Computed values

According to Stillinger-Weber (force field), 4H-ZnS in P63mc (started as P63mc (form 2)) has an energy relative to the P63mc (form 1) structure of -0.01 meV/atom.
According to r2SCAN, 3C-SiC in F-43m (remark: doubtful: it includes the strain energy of another functional's geometry) has an energy relative to the P63mc (form 1) structure of -0.01 meV/atom.